Calculated properties

H2 O1 Se1 (Pca2₁, No. 29), at p = 3 GPa by rev-vdW-DF2 → computed band gap 1.8 eV
Hf1 O6 Pb2 Ti1 (P4/mmm, No. 123) by DFT-PBEsol → computed band gap 1.6 eV
Hf3Mn2Ag (P4/mmm), at 10 GPa by HSEsol → computed band gap 0.0 eV
B3 Nb1 Ta1 (Amm2, No. 38), uniaxial strain ∥ [010]: +1% by DFT-PBEsol → computed band gap 0.0 eV
Al2 La1 Si2 (P3̄m1, No. 164) by DFT-HSE06 → computed band gap 0.0 eV
Cd1 Pd7 (Fm3̄m, No. 225), ε_biax = +2.4% in the (110) plane by HISS → computed band gap 0.0 eV
Co3 Fe1 Pt1 (P2₁/m, No. 11), ε_biax = +1.5% in the (001) plane, all other strains zero by DFT-r2SCAN → computed band gap 0.0 eV
F (C2/m, No. 12) by DFT (LDA) → computed band gap 2.4 eV
Se5 Sn2 Te1 Zr1 (P3m1, No. 156), constrained to the Sn₂TiSe₅Te lattice by DFT-HSE06 → computed band gap 0.0 eV
Ti₅Al₂C₃ MAX phase, uniaxial strain ∥ [112̄0]: +2% by HISS → computed band gap 0.0 eV
C2 Hf3 Zr1 (Pm, No. 6), uniaxial strain ∥ [010]: +2% by MN12-L → computed band gap 0.0 eV
Mo2 Nb1 Se4 Te2 (P6̄m2, No. 187), uniaxial strain ∥ [112̄0]: -0.8% by TM → computed band gap 0.0 eV
Pd5 Sn1 Te2 (I4/mmm, No. 139), ε_biax = -2% in the (001) plane by r2SCAN+D3(BJ) → computed band gap 0.0 eV
F2 Xe1 (I4/mmm, No. 139), uniaxial strain ∥ [001]: +1.5% by HSE06+D3 → computed band gap 4.8 eV
Pb2 S1 Sn4 Te5 (P3m1, No. 156) by mBEEF (remark: doubtful: the cells may differ in a second way, such as a distortion that only some of them made, so their differences needn't come from the stated change) → computed band gap 0.5 eV
C1 Se2 (Pbcn, No. 60) by MS0 → computed band gap 2.2 eV
Cd1 Mg7 Si4 (P4̄3m, No. 215), +2.25% [110]/[001] shear strain by TPSS → computed band gap 0.0 eV
C₁₈H₄I₄N₄S₄ (P1̄, No. 2) by SCAN0 → computed band gap 3.0 eV
Li1 Rb1 Te2 Zn1 (I4̄m2, No. 119) by DFT-HSE06 → computed band gap 2.5 eV
Mo1 Nb1 Ta1 W1 (F4̄3m, No. 216), uniaxial strain ∥ [001]: +0.75% by HISS → computed band gap 0.0 eV
Ni1 Pt2 Zr3 (P2₁/m, No. 11) by DFT-PBEsol → computed band gap 0.0 eV
WMo2S4Se2 (P-6m2) by r2SCAN+D3(BJ) → computed band gap 0.8 eV
Co2 Cu1 Nb1 Ti1 (Pmc2₁, No. 26) by DFT-HSE06 → computed band gap 0.0 eV
Ag1 N4 Na1 Ta2 (C2, No. 5), I4̄ ordered phase by DFT-HSE06 → computed band gap 2.9 eV